* gamma-GaSe [R3m, no. 160], point defect V$_{\mathrm{Se}}^{0}$, Wyckoff position 3a at (0, 0, 0.48), Se-rich limit: r2SCAN+rVV10 ΔE$_{f}$ without atomic relaxation 3.52 eV, change in total magnetic moment 0.0 μ_B
* RuIn$_{3}$ [P4$_{2}$/mnm, no. 136], point defect Sn$_{\mathrm{In}}$, Wyckoff site 8j, x = 0.34, y = 0.34, z = 0.26, optimal growth conditions for forming the defect: r2SCAN with HSE06 band edges formation energy in the +1 charge state with the Fermi level at the valence band maximum -0.34 eV, formation energy in the 0 charge state with the Fermi level at the valence band maximum 0.20 eV
* Ba3Sn2 [P43212], C on Sn's site: r2SCAN with HSE06 band edges ZPL position for electron capture by a center of charge +1 0.39 eV, relaxation energy for electron capture in charge state +1 0.09 eV, emission maximum assuming radiative electron capture by a center of charge +1 0.31 eV, luminescence band width at 300 K for capture of an electron by the defect with charge +1 0.16 eV
* baddeleyite-type HfO$_{2}$, Zr$_{\mathrm{Hf}}$–In$_{\mathrm{Hf}}$: DFT-HSE06 (+/0) defect level above the top of the valence band 0.31 eV, (+/0) defect level below the bottom of the conduction band 5.38 eV, (0/-) defect level above the top of the valence band 0.56 eV, (0/-) defect level below the bottom of the conduction band 5.13 eV
* CaZn$_{2}$Ge$_{2}$ [I4/mmm, no. 139], (101) face, terminated by half a layer of Ca, with Zn beneath: DFT-r2SCAN γ$_{surf}$ 0.79 J m⁻²
* NiSb$_{2}$O$_{4}$ [P4$_{2}$/mbc, no. 135], (110) face, O-terminated, with Sb and O beneath, from the bulk band edges: r2SCAN+U ionization potential (IP) 6.61 eV
* Y$_{4}$Cu$_{7}$O$_{16}$ [P$\bar{1}$, no. 2], Cu–Y antisite pair, charge: 0: DFT-r2SCAN (remark: ends as another defect, in which an exchanged atom lies far from the site that it was given) formation energy of a pair of neighbouring anti-site defects 0.64 eV
* Zr3AlC2 MAX phase [P63/mmc], dilute Co solute: DFT-r2SCAN (remark: it replaces Al; with a chemical potential of -0.73 eV for the replaced atom) dissolution energy from the elemental solute 1.11 eV
* Ba3MgGeN4 [Pnna], (001) surface, ending in 3 Ba over 2 N: DFT-r2SCAN γ$_{surf}$ 0.72 J m⁻²
* 2H-WS$_{2}$ [P6$_{3}$/mmc, no. 194], Mo$_{\mathrm{W}}$–C$_{\mathrm{S}}$: DFT-HSE06 binding energy (energy released on pairing) for Fermi energy at the valence band edge -0.02 eV, binding energy (energy released on pairing) for Fermi energy at mid-gap -0.04 eV, binding energy (energy released on pairing) for Fermi energy at the conduction band edge -0.07 eV, binding energy (energy released on pairing) for neutral defects -0.02 eV
* HfS$_{2}$ [Fd$\bar{3}$m, no. 227], point defect Fe$_{\mathrm{Hf}}$, growth conditions giving the lowest defect formation energy: r2SCAN with HSE06 band edges (remark: further charges may be stable) defect formation energy at mid-gap 1.42 eV
* C$_{10}$Cl$_{8}$ [P2$_{1}$/c, no. 14], point defect V$_{\mathrm{C}}$, on the 4e position, fractional coordinates 0.34, 0.06, 0.3: DFT-HSE06 (0/-) defect level above the top of the valence band 1.18 eV, (0/-) defect level below the bottom of the conduction band 1.74 eV
* β-Si$_{3}$N$_{4}$ [P6$_{3}$/m, no. 176], P$_{\mathrm{Si}}$–Ge$_{\mathrm{Si}}$: DFT-HSE06 (remark: Ge_Si–P_Si(-3) has rearranged away from the named sites; some electrons of Ge_Si–P_Si(-3) may be the host's own) magnetic moment (q = -3) 0 μ_B
* CuZn2AlS4 [I-42m], F on S's site, in the growth that favours it most: r2SCAN with HSE06 band edges defect formation energy at mid-gap 2.09 eV
* Cu$_{2}$HgSiSe$_{3}$S [Pmn2$_{1}$, no. 31], substitutionally disordered alloy: DFT-HSE06 theoretical bowing parameter b of the energy gap 0.01 eV
* baddeleyite (ZrO$_{2}$), Nb$_{\mathrm{Zr}}$–Ca$_{\mathrm{Zr}}$: DFT-r2SCAN minimum energy found with respect to the nearest pair for charge -1 and defect–defect distance 4.56 Å 0.26 eV
* NdScSi [I4/mmm, no. 139], point defect V$_{\mathrm{Si}}^{0}$, Si-rich limit: DFT-r2SCAN formation energy 3.05 eV
* CdZnGe2P4 [I-4], V on Zn's site, in the growth that favours it most: r2SCAN with HSE06 band edges (remark: further charges may be stable) defect formation energy at mid-gap 1.32 eV
* ordered Sb$_{2}$Se$_{0.75}$S$_{2.25}$ [P$\bar{1}$, no. 2], point defect Te$_{\mathrm{Sb}}$, on the 2i (0.05, 0.47, 0.35) site: DFT-HSE06 (+/-) defect level above the top of the valence band 0.99 eV, (+/-) defect level below the bottom of the conduction band 0.69 eV
* AgAlTeSe [Cc, no. 9], (11$\bar{1}$) face, Se-terminated, with Al beneath, from the bulk band edges: r2SCAN+rVV10 ionization potential (IP) 5.65 eV
* SrP2O6 [P21/c], (011) surface, ending in half a plane of O over O, PO, half a plane of O and O, from the bulk band edges: DFT-r2SCAN ionization potential (IP) 9.74 eV
* ordered Sr$_{0.5}$Ca$_{0.5}$F$_{2}$ [R$\bar{3}$m, no. 166], (0001) face, F-terminated, with Ca beneath, from the bulk band edges: DFT-r2SCAN ionization potential (IP) 8.42 eV
* LiSr$_{2}$NH$_{2}$ [Pnma, no. 62], (101) face, SrH-terminated, with H beneath, from the bulk band edges: DFT-HSE06 CBM depth below vacuum 0.78 eV
* TiVP [Pnma, no. 62], (001) face, Ti-terminated, with P beneath: DFT-r2SCAN Δz of surface Ti (positive away from the slab center) -0.20 angstrom
* wurtzite GaN [P6$_{3}$mc, no. 186], point defect Al$_{\mathrm{Ga}}$, growth conditions giving the lowest defect formation energy: r2SCAN with HSE06 band edges formation energy in the 0 charge state with the Fermi level at the valence band maximum -0.05 eV
* Mg$_{3}$SeS$_{2}$ [Immm, no. 71]: r2SCAN with HSE06 band edges p-type pinning energy E$_{pin}$(p) − E$_{VBM}$ -0.07 eV, n-type doping limit (E$_{CBM}$ − E$_{F}$) -0.04 eV
* Ca6HfO8 [Fm-3m], O vacancy, site 24e at 0.22 0 0: DFT-HSE06 (remark: further charges may be stable) (2+/+) defect level above the top of the valence band 2.82 eV, (2+/+) defect level below the bottom of the conduction band 3.02 eV, (+/0) defect level above the top of the valence band 4.21 eV, (+/0) defect level below the bottom of the conduction band 1.64 eV
* C6H5Br3Se [C2/c], (010) surface, ending in half a plane of Br over 2 Se, from the bulk band edges: DFT-HSE06 CBM depth below vacuum 4.58 eV
* Tl3BS3 [P21/m], Be on B's site, in the growth that favours it most: r2SCAN with HSE06 band edges (remark: further charges may be stable) formation energy in the +1 charge state with the Fermi level at the valence band maximum 1.00 eV, formation energy in the -1 charge state with the Fermi level at the valence band maximum 1.24 eV
* chalcopyrite MgSnAs$_{2}$, point defect Sn$_{\mathrm{As}}$: DFT-HSE06 (+/0) defect level above the top of the valence band 0.26 eV, (+/0) defect level below the bottom of the conduction band 1.04 eV, (0/-) defect level above the top of the valence band 0.93 eV, (0/-) defect level below the bottom of the conduction band 0.37 eV
* zircon-type ScVO4 [I41/amd], F on O's site: r2SCAN with HSE06 band edges (remark: further charges may be stable) E$_{ZPL}$ (hole capture, initial charge 0) 3.02 eV, lattice relaxation energy for hole capture by the 0 charge state 1.06 eV, ⟨ħω⟩ (h⁺ capture, initial q = 0) 77 meV, lower limit of the Huang-Rhys parameter for hole capture at q = 0 13.7, classical activation energy for non-radiative capture of a hole by the defect with charge 0 0.91 eV, luminescence peak if a centre of charge 0 captures a hole radiatively 1.96 eV
* cubic FeGe, (100) face, Ge-terminated, with Fe beneath: DFT-r2SCAN Δz of surface Ge (positive away from the slab center) 0.27 angstrom